Computed values

InGaZnO$_{4}$ in a low-density amorphous state at 5.53 g/cm³, O atom (bonded to 1 In, 2 Ga and 1 Zn; 3.67 Å from the defect) at an O vacancy (charge +2; the missing O was bonded to 1 Ga and 3 Zn; nearest metals Ga at 2.3 Å, Zn at 2.6 Å, Zn at 3.1 Å, Zn at 3.5 Å and Ga at 3.6 Å)
functional: r2SCAN
remark: such values missed their lab check; a learned potential made the glass
quadrupole coupling C_Q of ¹⁷O: -3.02 MHz
field-gradient asymmetry η: 0.58